r2SCAN+rVV10 run on one Si atom on free-standing monolayer h-BN with a 21.8° tilt boundary of pentagons and heptagons, with B-B bonds, the relaxed defect's two sides differ, and one is called the upper, at the transition state for passing through (remark: bonds of the sheet break open) finished: deformation energy of the sheet = 9.12 eV, net spin moment = 0.00 μB
r2SCAN+rVV10 run on Pb adatom on free-standing single-layer hexagonal BN with a four-atom vacancy (one N plus its three nearest neighbours) and 6 O-substituted rim atoms, TS for passing through the sheet finished: deformation energy of the sheet = 0.18 eV